{"formula": "hydroxylated monoclinic HfO₂(-111) slab carrying 2.3 bridging and 2.3 terminal OH groups per square nanometer", "case": "band of the O-H stretch of hydrogen-bonded OH bonded to two Hf (one mode per cell) at the reacting site after the step O-H* + ZrCl4 → O-ZrCl3* + HCl, 1.3 nm² cell", "xc": "PBEsol", "remark": "not checked against measurements; the product may have lower forms", "IR band intensity per simulation cell (electric field along the surface normal) [km/mol]": 34}
{"formula": "Si(100)-(2×1), with one OH and one H on each dimer, and every OH on the same side of the row", "case": "band of the Si-O stretch of OH bonded to Hf and Si (one mode per cell) at the reacting site before the step O-H* + O-HfCl3* → (O)2HfCl2* + HCl (earlier: HfCl4 binds at O-H and loses Cl as HCl), 1.2 nm² cell", "xc": "rev-vdW-DF2", "remark": "not checked against measurements", "IR band intensity per simulation cell (electric field along the surface normal) [km/mol]": 29}